Task: estimate the r²SCAN result for γ-Bi₂MoO₆.
Answer: n (E ∥ a) 2.426, index of refraction for b-polarized light 2.454 and n (E ∥ c) 2.358

Task: estimate the r²SCAN result for Cu2BeSnSe4 [I-4] (at 300 K).
Answer: lattice contribution to the thermal conductivity along a within one grain of size 100 nm 3.0 W m⁻¹ K⁻¹, lattice thermal conductivity κ_L of an individual 100 nm crystallite along the b axis 3.0 W m⁻¹ K⁻¹ and lattice thermal conductivity along the c axis within a single 100 nm grain 2.6 W m⁻¹ K⁻¹